PtRhMo$_2$ in Pmm2, no. 25 / DFT-r2SCAN / optical dielectric constant (real part, 633 nm): 11 / Im(ε) at 633 nm: 34
NiS$_2$ in P2$_1$/c, no. 14 / r2SCAN+rVV10 / optical dielectric constant (real part, 633 nm): 10 / Im(ε) at 633 nm: 11